Simulation summary

mBEEF run on In3N2As in P3m1, trigonal, Sn on the In site (site 1 of 6), sublattice concentration 1/18 (remark: doubtful: it includes the strain energy of another functional's geometry) finished: ΔE_sub = 0.27 eV
GGA-PBEsol run on NbTaLiNaTe4 in C2/m, monoclinic finished: reciprocal of the direction-averaged inverse hole effective mass = 0.938 m0, ΔE_mix vs. P-3m1 NaLiNb2Te4 and P-3m1 NaLiTa2Te4 = -1.051 meV per atom
HSE run on Na2LiNb3Rh3In3 in Imm2 finished: ΘD (elastic) = 357.9 K
r²SCAN run on LiRuPb2O6 in P21/c, N substituting for O (site 3 of 3), 1 in 24 finished: D(E) averaged from about 0.4 eV below to about 0.4 eV above EF = 0.194 states/eV per atom, spin polarization near EF = -12.10 %, net spin magnetic moment per cell = 5.675 Bohr magnetons, highest spin moment of any atom = 1.318 Bohr magnetons
HISS run on In3Ga2As2Sb3 in R3m, (11-20) surface, 4.4 Å film finished: ionization potential = 5.54 eV
HSE run on β-AuTi3 in Pm-3n, cubic, Ta on the Au site, sublattice concentration 1/8 finished: ΔE_sub = 2.39 eV
r2SCAN+D3(BJ)-ATM run on BaMgGe in P213, (110) surface, 15.3 Å film finished: ionization potential = 2.46 eV
GGA-PBEsol run on SrMg6Zn4 in P-6m2, neutral Zn vacancy (8-fold site), 33-atom cell finished: D(E) averaged from about 0.4 eV below to about 0.4 eV above EF = 0.410 states/eV per atom